Within rev-vdW-DF2, the surface reaction SiN(CH3)2* + H* → HN(CH3)2* + Si* on the Si-terminated CoSi2(111) surface is found to have a N-Si separation at the saddle point for the dissociating bond of 3.23 Å, a nitrogen-hydrogen distance in the activated complex (bond being formed) of 1.58 Å, a magnitude of the TS imaginary frequency with the slab atoms held fixed of 874 cm-1, a net adsorbate charge at the transition state from Bader analysis of -0.32 e and a zero-point vibrational energy correction to the forward reaction barrier of -0.10 eV.

Within HSE06 + one-dimensional multiphonon theory, iridium at an interstitial site (Ir_{i}) in corundum (Al2O3) (total spin moment of 1 μB in the 0 charge state and 0 μB in the -1 charge state, with a metastable structure in the 0 charge state) (remark: one charge is never the lowest (negative U); such values missed their lab check badly, and real capture can be far faster) is found to have an electron capture cross-section σn at 300 K via direct multiphonon emission, defect charge q = 0 before capture of 2.7e-19 cm², an electron capture cross-section σn at 150 K via direct multiphonon emission, defect charge q = 0 before capture of 1.4e-19 cm², an electron capture cross-section σn at 450 K via direct multiphonon emission, defect charge q = 0 before capture of 6.8e-19 cm², a direct multiphonon rate coefficient for electron capture at T = 300 K into the defect with initial charge q = 0 of 5.2e-12 cm³/s and an apparent activation energy for thermally activated electron capture, from σn(T) near 300 K, capture at charge 0 of 0.05 eV.

Within optB88-vdW//rev-vdW-DF2, the reaction Ru(CH3)Cp(CO)2(g) + 6 (CH3)2NNH2(g) → Ru(s) + 6 CH3NCH2(g) + 6 HCN(g) + 2 CO(g) + 10 H2(g) (remark: this method missed its lab check, putting depositions too far uphill) is found to have a ZPE-uncorrected reaction energy (electronic energies only) of 11.57 eV, a free energy change of the reaction at 200 °C, 1 bar of each gas of -3.15 eV, a free energy change of the reaction at 300 °C, 1 bar of each gas of -5.59 eV and a free energy change of the reaction at 400 °C, 1 bar of each gas of -8.06 eV.

Within RPBE + a wind-force scattering model, the vacancy-mediated jump of one Pt solute atom into an adjacent vacant Au site in cubic Au (Fm-3m) (jump vector (0, 0.5, 0.5) in fractional coordinates, jump length 2.92 Å) (remark: the same calculation in r2SCAN missed its lab check) is found to have an electron-wind parameter K = ρZ_wind for I ∥ jump vector, counted negative when the wind drives the atom along the electron flow of -149 μΩ-cm.

CH2CCH* on Al-terminated θ-CuAl2(001) was studied in rev-vdW-DF2, where its nearest surface Al distance from adsorbate C equals 2.00 Å, its longest C–H bond in the adsorbed species equals 1.11 Å and its maximum C–C bond distance in the adsorbate equals 1.45 Å.

PH3 adsorbed on bare NiSi(010), in the setting Pnma, whose b is the shortest axis (coverage 0.89 per nm², intact) was studied in r2SCAN+rVV10 in VASP (remark: not checked against measurements; the thin slab distorts; the surface is metastable, as it has a lower form; at best metastable, as a reacted form is lower in r2SCAN+rVV10), where its electronic adsorption energy ΔE_ads, exothermic negative equals -1.29 eV.

Within transition-state theory on r2SCAN+rVV10, the reaction Mo(C6H6)2 → C12H11Mo* + H* (by C-H scission) at a full inhibitor layer of acetic acid (bound by AcOH → C2H3O* + O* + ½ H2; 3.9 per nm²) on pristine Mo(110) (lateral cell area 1.54 nm², under 10 Pa of gas) (remark: not checked against measurements; a structure isn't fully relaxed; the top may be a constrained point on the way into the layer; with estimated vibrations) is found to have a log10 of the reactive sticking probability at 250 °C of -14.9.

Within B3LYP-D4/C-PCM, the first intermediate in the aqueous cleavage of the Si-O bond of Si(NHSiH3)2(OH)-OSiH3 (a cluster model of silicon oxynitride) by H3PO4 (3 further explicit waters, etchant at 1 mol/L, associative path; at this point: adduct) is found to have a Si–O distance to the leaving group of 1.680 Å.

Within DD-RSH-CAM, oxygen-site arsenic (As_{O}) in tetragonal PbTiO3 (P4mm) (Wyckoff 1b site, 1-fold coordinated by Ti, mean neighbour distance 1.76 Å) (remark: an unsure finite-size correction; this method missed its lab check) is found to have a transition level ε(5+/3+) measured from the VBM of 1.54 eV and a transition level ε(5+/3+) measured down from the CBM of 2.34 eV.

The reaction NH3(g) → NH2* + H* (dissociative adsorption) at neighbouring atoms of two dimers in one row (bare Si and bare Si) on otherwise hydrogen-covered silicon (001)-(2×1) surface (surface cell area 2.36 nm²) was studied in r2SCAN+rVV10, where its difference in zero-point energy between the transition state and the adsorbed state equals -0.18 eV, its ZPE contribution to the saddle-point energy relative to the separated reactants equals -0.05 eV, its zero-point vibrational energy (ZPVE) correction to the adsorption energy of the reactant before it reacts equals 0.13 eV and its zero-point vibrational contribution to the energy of reaction, with the separated reactants as the zero of energy and the product as the final state equals -0.02 eV.

Within B2GP-PLYP-D3(BJ)//ωB97X-D3(BJ), the dissociative attachment of a free electron to BClBr (gas phase, products BCl⁻ and Br) (remark: not checked against measurements) is found to have a thermodynamic threshold (T = 0 K) of 2.82 eV.

silicon at the coincidence-lattice interface between Mo(110) and bcc Ta(110) (0.63 nm² of interface per solute atom, supercell with 9:8 surface cells, rotation angle 19.5°, in-plane strains in Ta of 1.1% and 1.1%) was studied in PBEsol (remark: the same calculation in r2SCAN missed its lab check; an idealized interface, with no sites tried inside the Ta; an atom of the conductor has entered the other material), where its Rice-Wang ΔW_sep per solute, solute retained on the cleaved Mo surface (< 0 embrittling) equals -0.70 eV.

the antipolar Pbca phase of Hf0.5Zr0.5O2 with 12.5% of the cations replaced by Y, another 6.25% by Ge and 3.12% of the O atoms removed for charge compensation (fully relaxed, single Hf13Zr13Y4Ge2O62 SQS) was studied in r2SCAN+rVV10, where its ECN(Ge) equals 4.9, its mean interatomic distance from Ge to its bonded neighbors equals 1.861 Å, its ECN(O) equals 3.2 and its mean interatomic distance from O to its bonded neighbors equals 2.109 Å.

layered hexagonal AlN alloyed with La (16.7% of the cation sublattice), flat layers imposed (epitaxially strained to the (0001) plane of the wurtzite phase at -2% biaxial strain, single Al40La8N48 SQS) was studied in HSE06 on r2SCAN+rVV10 geometries (remark: this method missed its lab check), where its calculated Eg (counting any defect levels) equals 2.59 eV.

dissociative ionization of gaseous SiCl(SH) into Si(SH) + Cl⁺ + 2 e⁻ by electron impact was studied in PBE0-D3(BJ)//ωB97X-D3(BJ) (remark: not checked against measurements), where its thermodynamic threshold (T = 0 K) equals 17.27 eV.

perovskite CaTiO3:Zr (3 Zr_Ti per 8 f.u.) (single quasirandom supercell with P1 symmetry at zero stress, pseudocubic axes a, b, c from shortest to longest) was studied in LDA (remark: not checked against measurements), where its a-axis length equals 3.831 Å, its b-axis length equals 3.844 Å, its lattice constant c equals 3.851 Å, its cell volume divided by the number of formula units equals 56.68 Å3, its mean metal–anion–metal bridging angle between octahedra equals 149.1 degrees and its maximum lattice angle deviation from 90° equals 1.7 degrees.

Within RPBE on r2SCAN geometries, diffusion of interstitial zinc in cubic TiC (Fm-3m) (remark: not checked against measurements) is found to have a migration energy for three-dimensional diffusion of 2.74 eV, an E_sol of Zn at the highest saddle point (μ_Zn = E_bulk) of 8.38 eV, an energy of the true interstitial relative to the lowest-energy configuration, in which it occupies a host site of 1.13 eV and a diffusion barrier between interstitial sites, excluding paths that rest on a host atom's site of 1.61 eV.

the H-transfer step from adsorbed CNH to the Rh(111) surface, CNH* → CN* + H* was studied in harmonic transition-state theory on RPBE//rev-vdW-DF2, where its 200 °C forward rate constant, log10(k/s⁻¹) equals 1.9, its 300 °C forward rate constant, log10(k/s⁻¹) equals 3.9, its 400 °C forward rate constant, log10(k/s⁻¹) equals 5.2 and its log10 of the backward rate constant in site⁻¹ s⁻¹ at 300 °C and unit coverages equals 6.7.

Within PBEsol, a cluster of 3 Ir atoms on W(110) precovered with 0.5 ML of O at threefold sites in a (2×1) pattern (putative ground state, reactive adsorption included) (remark: the same calculation in r2SCAN+rVV10 missed its lab check; may include a change of the surface itself; it reacts with the surface, and a lower structure may well be missing) is found to have a −E_form per atom of the adsorbed cluster, relative to isolated adatoms (positive = stable) of 0.75 eV, a ΔE per atom relative to bulk metal of 0.68 eV and an Eb = (E_slab + n E_atom − E_cluster/slab)/n of 7.70 eV.

Within r2SCAN-D4/SMD//B3LYP-D4, Si-N bond breaking by 2 HF (aqueous, Si3N4 cluster model Si(OH)3-NHSiH3) (associative mechanism, 3 additional explicit waters, preformed etchant complex at 1 mol/L) (remark: this method missed its lab check; the change with temperature is unreliable; ωB97M-V's Si-N barriers are far below those from measured etch rates) is found to have a log₁₀(k_TST/s⁻¹) per bond (80 °C, [preassociated etchant] = 1 M) of 7.0.

Within PBE0-D3(BJ) on r2SCAN+rVV10 geometries, the reaction B-N + H2O → B-OH + H-N of one molecule with one B-N bond in amorphous SiBCN (hydrogen content 8 at.%, cell composition Si28B24N54C8H10) (minimum from a search over such bonds) (remark: barely checked against measurements; the glass is a bond-switching model; this glass's gap and easiest reactions may be those of defects; probably about 0.2 eV too low, to judge by coupled cluster on molecules; the attacked bond doesn't fully break) is found to have an E(TS) − E(free molecule) − E(empty glass) of -0.25 eV.

the aqueous-phase hydrolysis of the Si-O linkage by H3O⁺ in the Si(OH)3-OSi(OH)3 cluster representing SiO2 (4 extra explicit H2O, [etchant] = 1 M, associative pathway) was studied in ωB97M-V/C-PCM//B3LYP-D4 (remark: this method missed its lab check; in ωB97M-V/SMD it lies below a neighboring minimum, so is no barrier from that side; a structure keeps a stray imaginary mode; probably too high, as the hydronium must stay beside the bond), where its G_rel of the 3rd TS (H transfer, T = 25 °C, zero at separated reactants) equals 72.2 kJ mol⁻¹.

Within r2SCAN with semicore states, an In atom (bonded to 6 O at 2.07 to 2.56 Å) in amorphous In-Zn oxide (In:Zn = 2:1) (defect-free, quenched sample 2) (remark: such values missed their lab check, which had only other elements; a learned potential made the glass) is found to have a C_Q(¹¹⁵In) of 297 MHz.

An In atom (bonded to 5 O; 3.01 Å from the defect) at interstitial H (charge -1; as a hydroxyl; nearest metals Zn at 2.5 Å, In at 2.6 Å, In at 2.6 Å, Zn at 2.9 Å and Ga at 3.0 Å) in amorphous indium gallium zinc oxide with an atomic ratio of In:Ga:Zn = 2:2:1 was studied in HSE06 on r2SCAN geometries (remark: such values missed their lab check, which had only other elements; a learned potential made the glass; metals trap two of the electrons, and in HSE06 such forms are almost never as stable as charge +1; includes a lasting rearrangement of the glass), where its C_Q(¹¹⁵In) equals -161 MHz.